Computed values

| formula | system | method | remark | binding energy per atom against isolated adatoms (positive if bound) [eV] | energy to detach one atom as an isolated adatom [eV] |
|---|---|---|---|---|---|
| 3-atom Sn cluster on single-layer hexagonal BN | putative global minimum, unreacted with the surface | rev-vdW-DF2 | the same calculation in r2SCAN+rVV10 missed its lab check | 1.52 | 2.58 |